Calculated properties

low cristobalite (silica), biaxially strained by -1.2% in the (001) plane
functional: PET-MAD-S 1.6+D3(BJ) (machine-learned potential)
strain energy per atom: 0.753 meV/atom
average in-plane stress (tensile positive): -0.752 GPa

Cd5ZnSSe5 (Pm)
functional: SevenNet-l3i5 (machine-learned potential)
lowest ω_opt(Γ) (< 0 if imaginary): 31.33 cm-1

BiSbTe3, isolated sheet
functional: PBEsol
electron affinity (EA): 4.6 eV

Sn2WMoSe8 (Imm2)
functional: r2SCAN
remark: doubtful: it includes the strain energy of another functional's geometry
ΔEf: -0.3 eV/atom

F8PdPt (No. 5)
functional: PBE
theoretical VBM–CBM gap: 0.6 eV

PbSnSeTe (P4/mmm)
functional: PBEsol
ΔEf: -0.4 eV/atom

In2PN (P3m1)
functional: PBE
remark: without LO-TO splitting
highest optical phonon frequency at Γ: 468 cm-1

GeN8Sn5 (No. 6)
functional: PET-MAD-S 1.6 (machine-learned potential)
remark: without LO-TO splitting
highest optical phonon frequency at Γ: 816 cm-1